Calculations on an O atom (of a hydroxyl; neighbours In at 2.15 Å (which has 5 O), In at 2.20 Å (6 O); H at 0.983 Å; 0.98 Å from the defect) at an O vacancy holding two H (charge 0; as one H on metal and a hydroxyl; the missing O was bonded to 3 In; nearest metals In at 2.0 Å, In at 2.2 Å, In at 2.3 Å, Zn at 3.0 Å and In at 3.2 Å) in glassy InGaZnO4 with HSE06 on r²SCAN geometries (remark: such values missed their lab check; a learned potential made the glass; includes a lasting rearrangement of the glass; the sign means little, as η is near 1) yield a C_Q(¹⁷O) of 4.81 MHz and an electric-field-gradient (EFG) asymmetry η of 0.97. With r²SCAN, we obtain for an O atom (bonded to 3 Ga at 1.87 to 1.98 Å) in amorphous Ga-Zn oxide (Ga:Zn = 5:1) (defect-free, quenched sample 6) (remark: such values missed their lab check; a learned potential made the glass) a C_Q(¹⁷O) of 4.38 MHz and an electric-field-gradient (EFG) asymmetry η of 0.82. Calculations on an O atom (bonded to 3 Ga; 2.84 Å from the defect) at an O vacancy holding two H (charge +2; as one H on metal and a hydroxyl; the missing O was bonded to 3 Ga; nearest metals Ga at 1.8 Å, Ga at 2.1 Å, Ga at 2.1 Å, Ga at 3.1 Å and Ga at 3.6 Å) in a-In-Ga-O (cation ratio In:Ga = 1:5) with r²SCAN (remark: such values missed their lab check; a learned potential made the glass; the sign means little, as η is near 1) yield a C_Q(¹⁷O) of 3.96 MHz and an electric-field-gradient (EFG) asymmetry η of 0.97. Calculations on an O atom (bonded to 1 In and 2 Ga; 2.78 Å from the defect) at an O vacancy holding two H (charge +2; as one H on metal and a hydroxyl; the missing O was bonded to 2 In and 2 Ga; nearest metals Ga at 1.9 Å, In at 2.2 Å, In at 2.3 Å, Ga at 3.3 Å and Ga at 3.5 Å) in a-In-Ga-O (cation ratio In:Ga = 2:1) with HSE06 on r²SCAN geometries (remark: such values missed their lab check; a learned potential made the glass) yield a C_Q(¹⁷O) of 5.39 MHz. With HSE06 on r²SCAN geometries, we obtain for an O atom (bonded to 1 In and 3 Zn; 3.44 Å from the defect) at interstitial H (charge -1; as H on metal; nearest metals Zn at 1.9 Å, In at 2.0 Å, Zn at 2.1 Å, Zn at 2.8 Å and In at 3.3 Å) in a-In-Zn-O (cation ratio In:Zn = 2:1) (remark: such values missed their lab check; a learned potential made the glass; usually not the lowest form at this charge) a C_Q(¹⁷O) of 2.57 MHz. Calculations on an O atom (bonded to 3 Ga at 1.83 to 1.94 Å) in amorphous 1:4:1 indium-gallium-zinc oxide (quenched, defect-free, sample ID 8) with r²SCAN (remark: such values missed their lab check; a learned potential made the glass) yield a C_Q(¹⁷O) of 5.86 MHz and an electric-field-gradient (EFG) asymmetry η of 0.28. Calculations on an O atom (bonded to 2 In and 1 Ga; 3.46 Å from the defect) at interstitial H (charge -1; as a hydroxyl; nearest metals Ga at 2.4 Å, Ga at 2.4 Å, In at 3.0 Å, In at 3.0 Å and Zn at 3.3 Å) in amorphous 3:1:1 indium-gallium-zinc oxide with HSE06 on r²SCAN geometries (remark: such values missed their lab check; a learned potential made the glass; metals trap two of the electrons, and in HSE06 such forms are almost never as stable as charge +1; includes a lasting rearrangement of the glass) yield a C_Q(¹⁷O) of 2.71 MHz. Calculations on an O atom (bonded to 1 In and 2 Ga; to 2 In and 2 Ga without the defect; 2.54 Å from the defect) at an O vacancy with one H 2.9 Å away (charge -1; as H on metal; the missing O was bonded to 1 In and 2 Ga; the metals nearest to the vacant site are Ga at 1.4 Å, Ga at 1.6 Å, In at 2.2 Å, Ga at 2.8 Å and Ga at 3.5 Å) in amorphous 2:3:1 indium-gallium-zinc oxide with LAK on r²SCAN geometries (remark: such values missed their lab check; a learned potential made the glass; metals trap two of the electrons, and in HSE06 such forms are almost never as stable as charge +1) yield a C_Q(¹⁷O) of 5.04 MHz. With HSE06 on r²SCAN geometries, we obtain for an O atom (bonded to 4 In at 2.10 to 2.19 Å) in glassy In2O3 (quenched, defect-free, sample ID 7) (remark: such values missed their lab check; a learned potential made the glass) a C_Q(¹⁷O) of -1.69 MHz. Calculations on an O atom (bonded to 2 In and 2 Zn; 3.48 Å from the defect) at an O vacancy holding one H (charge +1; as H on metal; the missing O was bonded to 2 In and 2 Zn; nearest metals Zn at 2.0 Å, In at 2.1 Å, Zn at 2.1 Å, In at 2.5 Å and Zn at 2.9 Å) in amorphous In-Zn oxide (In:Zn = 1:2) with r²SCAN (remark: such values missed their lab check; a learned potential made the glass; the sign means little, as η is near 1) yield a C_Q(¹⁷O) of -2.00 MHz and an electric-field-gradient (EFG) asymmetry η of 0.96. Calculations on an O atom (bonded to 2 Ga and 1 Zn at 1.78 to 2.02 Å) in a-Ga-Zn-O (cation ratio Ga:Zn = 2:1) (quenched, defect-free, sample ID 7) with r²SCAN (remark: such values missed their lab check; a learned potential made the glass) yield a C_Q(¹⁷O) of 5.70 MHz and an electric-field-gradient (EFG) asymmetry η of 0.46. Calculations on an O atom (bonded to 3 Ga; to 1 In and 2 Ga without the defect; 3.91 Å from the defect) at an O vacancy holding one H (charge -1; as H on metal; the missing O was bonded to 3 In and 1 Ga; nearest metals Ga at 1.8 Å, In at 2.2 Å, In at 2.4 Å, In at 2.7 Å and Ga at 2.8 Å) in a-In-Ga-O (cation ratio In:Ga = 1:2) with r²SCAN (remark: such values missed their lab check; a learned potential made the glass; metals trap two of the electrons, and in HSE06 such forms are almost never as stable as charge +1; includes a lasting rearrangement of the glass) yield a C_Q(¹⁷O) of 5.67 MHz and an electric-field-gradient (EFG) asymmetry η of 0.45. With HSE06 on r²SCAN geometries, we obtain for an O atom (bonded to 2 Ga and 1 Zn; 2.97 Å from the defect) at an O vacancy (charge +2; the missing O was bonded to 1 Ga and 2 Zn; nearest metals Ga at 2.3 Å, Zn at 2.4 Å, Zn at 2.9 Å, Ga at 2.9 Å and Ga at 3.1 Å) in amorphous Ga-Zn oxide (Ga:Zn = 1:1) (remark: such values missed their lab check; a learned potential made the glass) a C_Q(¹⁷O) of 5.59 MHz. Calculations on an O atom (bonded to 2 In and 1 Ga; 3.13 Å from the defect) at an O vacancy (charge +2; the missing O was bonded to 1 In and 2 Ga; nearest metals Ga at 1.7 Å, In at 2.3 Å, Ga at 2.9 Å, Ga at 3.0 Å and In at 3.5 Å) in amorphous 3:2:1 indium-gallium-zinc oxide with HSE06 on r²SCAN geometries (remark: such values missed their lab check; a learned potential made the glass) yield a C_Q(¹⁷O) of 4.87 MHz. With r²SCAN, we obtain for an O atom (bonded to 1 In, 1 Ga and 1 Zn; 2.86 Å from the defect) at interstitial H (charge -1; as H on metal; nearest metals Ga at 1.7 Å, In at 2.1 Å, Zn at 3.5 Å, Ga at 3.6 Å and Ga at 3.8 Å) in amorphous In-Ga-Zn oxide (In:Ga:Zn = 1:2:1) (remark: such values missed their lab check; a learned potential made the glass; usually not the lowest form at this charge; includes a lasting rearrangement of the glass) a C_Q(¹⁷O) of 5.40 MHz and an electric-field-gradient (EFG) asymmetry η of 0.40. With HSE06 on r²SCAN geometries, we obtain for an O atom (bonded to 4 In; 3.99 Å from the defect) at interstitial H (charge -1; as H on metal; nearest metals In at 1.9 Å, In at 2.0 Å, In at 2.8 Å, Zn at 3.0 Å and In at 3.2 Å) in amorphous In-Zn oxide (In:Zn = 5:1) (remark: such values missed their lab check; a learned potential made the glass; usually not the lowest form at this charge; includes a lasting rearrangement of the glass; the sign means little, as η is near 1) a C_Q(¹⁷O) of -2.65 MHz. With HSE06 on r²SCAN geometries, we obtain for an O atom (bonded to 4 Zn; 2.77 Å from the defect) at an O vacancy holding one H (charge -1; as H on metal; the missing O was bonded to 1 Ga and 3 Zn; nearest metals Ga at 1.7 Å, Zn at 1.9 Å, Zn at 2.1 Å, Zn at 2.3 Å and Ga at 3.5 Å) in a-Ga-Zn-O (cation ratio Ga:Zn = 1:2) (remark: such values missed their lab check; a learned potential made the glass; metals trap two of the electrons, and in HSE06 such forms are almost never as stable as charge +1; the sign means little, as η is near 1) a C_Q(¹⁷O) of 2.89 MHz. With LAK on r²SCAN geometries, we obtain for an O atom (bonded to 4 In; 3.33 Å from the defect) at interstitial H (charge +1; as a hydroxyl; nearest metals In at 2.7 Å, In at 2.7 Å, In at 2.9 Å, Zn at 3.1 Å and In at 3.1 Å) in amorphous 10:1:1 indium-gallium-zinc oxide (remark: such values missed their lab check; a learned potential made the glass) a C_Q(¹⁷O) of -1.55 MHz. Calculations on an O atom (bonded to 2 In and 1 Zn; 2.92 Å from the defect) at interstitial H (charge +1; as a hydroxyl; nearest metals Ga at 2.4 Å, In at 2.6 Å, Zn at 2.9 Å, In at 3.1 Å and In at 3.2 Å) in amorphous In-Ga-Zn oxide (In:Ga:Zn = 5:1:6) with r²SCAN (remark: such values missed their lab check; a learned potential made the glass) yield a C_Q(¹⁷O) of 6.15 MHz and an electric-field-gradient (EFG) asymmetry η of 0.40. Calculations on an O atom (bonded to 4 Zn; 3.98 Å from the defect) at interstitial H (charge -1; as a hydroxyl; nearest metals Zn at 2.3 Å, Zn at 2.3 Å, Zn at 2.4 Å, Zn at 2.6 Å and Zn at 2.9 Å) in a-Ga-Zn-O (cation ratio Ga:Zn = 1:5) with r²SCAN (remark: such values missed their lab check; a learned potential made the glass; it may ionize in a larger cell; metals trap two of the electrons, and in HSE06 such forms are almost never as stable as charge +1; includes a lasting rearrangement of the glass) yield a C_Q(¹⁷O) of -2.15 MHz and an electric-field-gradient (EFG) asymmetry η of 0.71. With r²SCAN, we obtain for an O atom (bonded to 3 In and 1 Ga; 2.66 Å from the defect) at an O vacancy holding two H (charge 0; as two H on metals; the missing O was bonded to 2 In and 2 Ga; nearest metals Ga at 1.8 Å, In at 2.3 Å, Ga at 2.5 Å, In at 2.6 Å and Ga at 3.5 Å) in a-In-Ga-O (cation ratio In:Ga = 3:1) (remark: such values missed their lab check; a learned potential made the glass) a C_Q(¹⁷O) of -4.16 MHz and an electric-field-gradient (EFG) asymmetry η of 0.40. Calculations on an O atom (bonded to 1 In and 2 Ga at 1.78 to 2.14 Å) in amorphous In-Ga oxide (In:Ga = 1:1) (defect-free, quenched sample 8) with HSE06 on r²SCAN geometries (remark: such values missed their lab check; a learned potential made the glass) yield a C_Q(¹⁷O) of 6.16 MHz.